Simulation summary

usovite-type Ba2CaF14Fe2Mn was studied in r²SCAN+U, where its volume per atom equals 13.8 Å^3/atom.